r2SCAN predicts that the (130) surface of SrLu2O4 (Cmcm) has a VBM depth below vacuum of 4.2 eV.